{"compound": "[La(OH)(H2O)7]²⁺(aq)", "system": "dodecahedral, singlet", "method": "ωB97M-V/SMD//B3LYP-D4 with no outer waters", "WBI of the La–O(hydroxide) bond": 0.63, "minimum lanthanum–water Wiberg bond index": 0.22, "max Wiberg BO for La–aqua bonds": 0.25}